Computed values

compound & space group & system & theory & result \\
\hline
tetragonal Ti$_3$MnPt$_{12}$ & P4/mmm, tetragonal & - & GAM & density of states within about 0.4 eV of the Fermi level 0.504 states/eV per atom; spin polarisation near the Fermi level 9.24 %; largest spin moment on one atom 4.068 μB \\
Sc10Ga3Bi3 & P-62m & neutral Bi vacancy, 32-atom cell, from the pure elements & r2SCAN+rVV10 & defect formation energy 3.37 eV \\